Calculated properties

CaLaPd4Ga2, (11-20) film, about 9 Å thick, with Ba for the outermost Ca; r2SCAN; D(E) averaged from about 0.2 eV below to about 0.2 eV above E<sub>F</sub> 0.575 states/eV per atom